DFT results

clean Ru(0001), ordered monolayer of the carboxylic acid C12H25NO2 (R-COOH → RCOO* + ½ H2, R = 11-aminoundecyl) / r²SCAN+rVV10 on rev-vdW-DF2 geometries (remark: not checked against measurements; a small difference, which magnifies errors) / reaction energy per additional molecule as coverage goes from 3.97 to 4.54 nm⁻² (negative if favourable) -2.8 eV / reaction energy per additional molecule as coverage goes from 4.54 to 5.29 nm⁻² (negative if favourable) -1.8 eV
clean Ir(111), ordered monolayer of the thiol C10H5F17S (R-SH → RS* + ½ H2, R = 1H,1H,2H,2H-perfluorodecyl) / rev-vdW-DF2 (remark: not checked against measurements; a thicker slab probably binds a little more strongly; a small difference, which magnifies errors) / reaction energy per additional molecule as coverage goes from 2.24 to 2.62 nm⁻² (negative if favourable) -2.8 eV / reaction energy per additional molecule as coverage goes from 2.62 to 3.14 nm⁻² (negative if favourable) -2.1 eV
clean Ni(111), ordered monolayer of the phosphonic acid C11H26NO3P (R-PO(OH)2 → RPO3H* + ½ H2, R = 11-aminoundecyl) / BEEF-vdW on rev-vdW-DF2 geometries (remark: not checked against measurements; a small difference, which magnifies errors) / reaction energy per additional molecule as coverage goes from 3.21 to 3.85 nm⁻² (negative if favourable) -1.2 eV / reaction energy per additional molecule as coverage goes from 3.85 to 4.81 nm⁻² (negative if favourable) -2.9 eV
bare RuAl(110), ordered monolayer of the alkyne C6H10 (R-C≡CH → RCC* + ½ H2, R = butyl) / rev-vdW-DF2 (remark: not checked against measurements; r2SCAN+rVV10's magnetism here may be an artefact; a small difference, which magnifies errors) / reaction energy per additional molecule as coverage goes from 3.19 to 3.99 nm⁻² (negative if favourable) -3.0 eV / reaction energy per additional molecule as coverage goes from 3.99 to 5.32 nm⁻² (negative if favourable) -1.8 eV
adsorbate-free rutile-type TiO2(110), ordered monolayer of the carboxylic acid C11H5F17O2 (R-COOH → RCOO* + H*, R = 1H,1H,2H,2H-perfluorodecyl, H* on a surface anion) / optB88-vdW on rev-vdW-DF2 geometries (remark: not checked against measurements; sensitive to the slab's thickness; a small difference, which magnifies errors; at one density or more, protons moved, so the layer isn't quite the equation's product) / reaction energy per additional molecule as coverage goes from 2.61 to 3.49 nm⁻² (negative if favourable) -2.0 eV
clean Rh(111), ordered monolayer of the carboxylic acid C11H5F17O2 (R-COOH → RCOO* + ½ H2, R = 1H,1H,2H,2H-perfluorodecyl) / r²SCAN+rVV10 on rev-vdW-DF2 geometries (remark: not checked against measurements; a small difference, which magnifies errors) / reaction energy per additional molecule as coverage goes from 2.30 to 2.68 nm⁻² (negative if favourable) -3.2 eV / reaction energy per additional molecule as coverage goes from 2.68 to 3.22 nm⁻² (negative if favourable) -1.4 eV
bare Cu(110), ordered monolayer of the carboxylic acid C19H38O2 (R-COOH → RCOO* + ½ H2, R = octadecyl) / rev-vdW-DF2 (remark: not checked against measurements; a thicker slab binds a little more weakly; a small difference, which magnifies errors) / reaction energy per additional molecule as coverage goes from 3.72 to 4.46 nm⁻² (negative if favourable) -2.9 eV / reaction energy per additional molecule as coverage goes from 4.46 to 5.58 nm⁻² (negative if favourable) -2.0 eV
bare Pt(111), ordered monolayer of the amine C8H19N (R-NH2 → RNH2*, R = octyl) / rev-vdW-DF2 (remark: not checked against measurements; a small difference, which magnifies errors) / reaction energy per additional molecule as coverage goes from 3.75 to 4.28 nm⁻² (negative if favourable) -1.0 eV / reaction energy per additional molecule as coverage goes from 4.28 to 5.00 nm⁻² (negative if favourable) -0.9 eV
clean Mo(110), ordered monolayer of the thiol C11H25NS (R-SH → RS* + ½ H2, R = 11-aminoundecyl) / optB88-vdW on rev-vdW-DF2 geometries (remark: not checked against measurements; a small difference, which magnifies errors) / reaction energy per additional molecule as coverage goes from 3.58 to 4.09 nm⁻² (negative if favourable) -3.4 eV / reaction energy per additional molecule as coverage goes from 4.09 to 4.77 nm⁻² (negative if favourable) -3.6 eV
pristine ZrN(100), ordered monolayer of the carboxylic acid C5H10O2 (R-COOH → RCOO* + ½ H2, R = butyl) / optB88-vdW on rev-vdW-DF2 geometries (remark: not checked against measurements; a small difference, which magnifies errors) / reaction energy per additional molecule as coverage goes from 3.18 to 3.82 nm⁻² (negative if favourable) -3.0 eV / reaction energy per additional molecule as coverage goes from 3.82 to 4.77 nm⁻² (negative if favourable) -3.5 eV
fully OH-capped 4H-SiC(0001) surface, one OH per topmost Si, ordered monolayer of the aminosilane C15H35NOSi (O-H* + R-SiMe2(NMe2) → O-SiMe2R* + HNMe2, R = 11-hydroxyundecyl) / r²SCAN+rVV10 on rev-vdW-DF2 geometries (remark: not checked against measurements; on the hexagonally stacked one of this polytype's two terraces; a small difference, which magnifies errors) / reaction energy per additional molecule as coverage goes from 2.44 to 3.05 nm⁻² (negative if favourable) -0.9 eV
bare tetragonal SrTiO3(001), TiO2-ended, ordered monolayer of the sulfonic acid C4H10O3S (R-SO3H → RSO3* + H*, R = butyl, H* on a surface anion) / rev-vdW-DF2 (remark: not checked against measurements; a small difference, which magnifies errors) / reaction energy per additional molecule as coverage goes from 2.20 to 3.30 nm⁻² (negative if favourable) -3.1 eV / reaction energy per additional molecule as coverage goes from 3.30 to 4.95 nm⁻² (negative if favourable) -0.8 eV
pristine GaN(10-10), ordered monolayer of the carboxylic acid C9H18O2 (R-COOH → RCOO* + H*, R = octyl, H* on a surface anion) / optB88-vdW on rev-vdW-DF2 geometries (remark: not checked against measurements; a small difference, which magnifies errors) / reaction energy per additional molecule as coverage goes from 2.43 to 3.04 nm⁻² (negative if favourable) -4.5 eV / reaction energy per additional molecule as coverage goes from 3.04 to 4.06 nm⁻² (negative if favourable) -3.1 eV
clean Al(111), ordered monolayer of the amine C8H19N (R-NH2 → RNH2*, R = octyl) / optB88-vdW on rev-vdW-DF2 geometries (remark: not checked against measurements; a thicker slab binds a little more weakly; a small difference, which magnifies errors) / reaction energy per additional molecule as coverage goes from 3.63 to 4.15 nm⁻² (negative if favourable) -1.1 eV / reaction energy per additional molecule as coverage goes from 4.15 to 4.84 nm⁻² (negative if favourable) -1.2 eV
bare Ag(111), ordered monolayer of the phosphonic acid C6H2F5O3P (R-PO(OH)2 → RPO3H* + ½ H2, R = pentafluorophenyl) / rev-vdW-DF2 (remark: not checked against measurements; a small difference, which magnifies errors) / reaction energy per additional molecule as coverage goes from 2.78 to 3.47 nm⁻² (negative if favourable) -1.9 eV / reaction energy per additional molecule as coverage goes from 3.47 to 3.97 nm⁻² (negative if favourable) -1.6 eV
adsorbate-free monoclinic HfO2(001) surface, ordered monolayer of the carboxylic acid C7HF5O2 (R-COOH → RCOO* + H*, R = pentafluorophenyl, H* on a surface anion) / BEEF-vdW on rev-vdW-DF2 geometries (remark: not checked against measurements; the surface may rebuild to a lower form; a small difference, which magnifies errors; at one density or more, includes a rearrangement of the surface) / reaction energy per additional molecule as coverage goes from 2.53 to 3.79 nm⁻² (negative if favourable) -1.5 eV